Simulation summary

When the silylation channel of the gas-phase W(CH3)6 + SiH4 reaction leading to W(SiH3)(CH3)5 + CH4 is calculated with ωB97X-D3(BJ), the internuclear separation of the reacting W–C bond in the first reactant is 2.13 Å, the Mayer's bond order for the reacting tungsten-carbon bond in the first-listed reactant is 1.09, the W Hirshfeld charge (first reactant) is 0.64 e, the d(H–Si) of the reacting bond in the second reactant is 1.48 Å and the MBO of the reacting H–Si bond in reactant 2 is 0.96.